amorphous InGaZnO_x (In/Ga/Zn molar ratio 3/1/2), In atom (neighbours O at 2.12, 2.12, 2.20 and 2.20 Å; H at 1.84 Å; nearest metal Ga at 3.19 Å; 1.84 Å from the defect) at an O vacancy holding two H (charge +2; as one H on metal and a hydroxyl; the missing O was bonded to 2 In, 1 Ga and 1 Zn; nearest metals In at 2.0 Å, In at 2.2 Å, Ga at 2.2 Å, Zn at 2.9 Å and Ga at 3.4 Å) | LAK ΔSCF on r²SCAN geometries (remark: not checked against measurements; a learned potential made the glass; without the cell's charged background, about 0.2 eV higher per unit of positive charge) | ΔEB(In 3d) with respect to the pristine-film In average 0.53 eV
HBr on AlN(0001) terminated by a 3:1 mix of NH2 and NH3 on the top Al atoms, coverage 1.00 per nm², reacted: split into Br (unbound) and H (on N), 1 Br-H bond opened | rev-vdW-DF2//r²SCAN+rVV10 (remark: not checked against measurements; the slab has an unscreened polarization field; other products may be lower) | E_ads for reactive adsorption from the gas phase (negative if exothermic) -1.24 eV
the reaction CH2CH2OH* → CH2CHOH* + H* on Co(0001) | rev-vdW-DF2 | C-H bond length in the transition state (breaking bond) 1.44 angstrom | modulus of the imaginary harmonic frequency of the transition structure on a rigid slab 840 cm^-1 | net charge on the adsorbate at the saddle point (Bader partitioning) -0.44 e | ZPE correction to Ea,fwd -0.17 eV
surface step NH3* + Br* ⟶ NH2* + HBr* on tetragonal MoSi2(112) terminated by Si | harmonic transition-state theory on rev-vdW-DF2 (remark: this method missed its lab check on barriers) | common logarithm of the rate constant of the back reaction in s⁻¹ per site, at 300 °C and unit coverages 12.2
elementary step CH3CHCHC(CH3)O* → CH3CCHC(CH3)O* + H* at the Co/Si-terminated (100) surface of CoSi | harmonic transition-state theory on rev-vdW-DF2 (remark: this method missed its lab check on barriers) | log10 k_fwd (s⁻¹) at 200 °C 4.1 | log10 k_fwd (s⁻¹) at 300 °C 5.8 | log10 k_fwd (s⁻¹) at 400 °C 7.0 | common logarithm of the rate constant of the back reaction in s⁻¹ per site, at 300 °C and unit coverages 10.3 | log10 of the reaction probability per incident gas molecule at 300 °C 0.0
O-adsorbed Ge(100) (θ = 3.1 O/nm², clean starting surface: p(2×2), buckled dimers), in-plane supercell area: 1.28 nm2 | HSE06//r²SCAN+rVV10 (remark: a rebuilt layer, which a real surface needn't reach; r2SCAN+rVV10 missed its lab check on level shifts) | HOMO level of the slab relative to vacuum -5.19 eV | lowest unoccupied state of the slab, referenced to the vacuum level -4.07 eV
aqueous C7H6N2, singlet, protonated at ring N; ligand, in any protonation state: benzimidazole | B3LYP-D4/C-PCM with no outer waters | harmonic frequency of the highest-energy normal mode 3606 cm^-1
hydroxylated (101) face of α-cristobalite SiO2 with 4.9 OH nm⁻² present as single silanols, band of the Si-O stretch of O bonded to Hf and Si (mixed with the Hf-O stretch of O bonded to Hf and Si; one mode per cell) at the reacting site after the step Hf-O-H* + HfCl4 → Hf-O-HfCl3* + HCl (earlier: HfCl4 binds at O-H and loses Cl as HCl, then H2O replaces the grafted group's Cl with OH, releasing HCl (three times)), slab model with a cell area of 1.6 nm² | r²SCAN+rVV10 (remark: the product may have lower forms) | average bond length for the stretching mode 1.618 angstrom | Cartesian spring constant between the bonded atoms along the internuclear axis 24.6 eV/Å² | contribution of the assigned motion to the band 53 %
CH3* + SiH2* formation from SiH2CH3* on the (210) plane of TiSi with a terminating Si layer (unit cell edges b < c < a) | optB88-vdW//rev-vdW-DF2 (remark: the same calculation in rev-vdW-DF2 missed its lab check) | Ea from the adsorbed reactant 1.25 eV
SiHI3* on TiSi2(131) (C54 phase, Si/Ti termination, cell with a < b < c) | detailed balance with unit sticking on RPBE//rev-vdW-DF2 (remark: the same calculation in rev-vdW-DF2 missed its lab check on binding energies; an adsorbate has partly split; some starts fell apart, so it may be short-lived) | desorption rate constant at 200 °C, log10(k/s⁻¹) 7.6 | desorption rate constant at 300 °C, log10(k/s⁻¹) 9.1 | desorption rate constant at 400 °C, log10(k/s⁻¹) 10.2
decomposition of surface-bound CH3C(O)2N to surface-bound CH3C(O)N and oxygen adatom on Cu(111) | harmonic transition-state theory on optB88-vdW//rev-vdW-DF2 (remark: the same calculation in rev-vdW-DF2 missed its lab check on barriers) | log10 k_fwd (s⁻¹) at 200 °C 12.3 | log10 k_fwd (s⁻¹) at 300 °C 12.4 | log10 k_fwd (s⁻¹) at 400 °C 12.5 | common logarithm of the rate constant of the back reaction in s⁻¹ per site, at 300 °C and unit coverages -0.3
antiferrodistortive O3SrTi, titanium vacancy (V_Ti), charge -1, spin 1/2, about C1 symmetry, nucleus: Sr with 12 O at 2.50 to 2.94 Å, 2.5 Å from the atom with the most spin | r²SCAN on HSE06 geometries (remark: this charge is never the stable one; the state is in doubt; some of the distortion may be the host's own) | spin-up minus spin-down electron count in the atom's Voronoi cell 0.000 electrons